Hg₂OS (P2, no. 3) | r2SCAN+rVV10 | density: 8.68 g/cm³ | energy above competing phases: 59 meV/atom | cohesive energy: 2.36 eV/atom
Gd3YHf3O11 (P1) | hybrid DFT (HSE06) | calculated least direct gap: 1.62 eV
Fe₃PdSb₄ (P6₃/mmc, no. 194), double counting: fixed, kelvin: 600 | PBEsol+DMFT at 600 K with a fixed double counting, paramagnetic | paramagnet's gap by DMFT: 0.0 eV | mass enhancement by DMFT: 2.48 | electronic heat capacity coefficient γ by DMFT, per formula unit: 87.7 mJ/(mol K²) | paramagnet's largest lasting local moment along one axis by DMFT: 1.01 μB | largest instantaneous local moment along one axis by DMFT: 1.95 μB
AuWSe3 (P-1) | r2SCAN+rVV10 | density: 9.16 g/cm³ | energy above competing phases: 39 meV/atom | cohesive energy: 4.43 eV/atom | states at Fermi level: 0.02 per eV per atom
BeLiP(001) surface (P4/nmm, no. 129) | DFT (r2SCAN) | ionization energy: 3.22 eV
F₃Nb (I4/m, no. 87) | DFT (r2SCAN) | volume: 16.5 Å³/atom
Fe₂Ga₂Ge₃ (C222, no. 21) | DFT (r2SCAN) (remark: the magnetic order is undecided) | net moment: 0.74 μB/atom
GaO₄Sb (P2₁2₁2, no. 18), non-spin-polarized | DFT (r2SCAN) | density: 6.67 g/cm³ | cohesive energy: 4.57 eV/atom; vs measured: GaO4Sb (tetragonal, P42/mnm): density = 6.57 g/cm³
GeO₆Tc₂(101̄2) surface (P3̄1m, no. 162) | DFT (r2SCAN) | surface energy: 1.25 J/m2
B₄Ta₂Zr (Immm, no. 71), non-spin-polarized | DFT (r2SCAN) | volume: 10.8 Å³/atom
FeMnSi₂(001) surface (P2₁, no. 4) | DFT (r2SCAN) | surface energy: 1.89 J/m2
Cu₂NiO₅W (P1̄, no. 2) | r2SCAN+U | net moment: 0.00 μB/atom
Ga₃LuO₆ (Aea2, no. 41) | DFT (r2SCAN) | volume: 10.1 Å³/atom
Sc6Ge (P21), no spin | DFT (r2SCAN) | energy of formation: -0.28 eV/atom
B₄Si₃ (P2/m, no. 10) | DFT (r2SCAN) | net moment: 0.00 μB/atom
MgB12H9 (C2/m), (001) surface | DFT (r2SCAN) | surface energy: 0.31 J/m2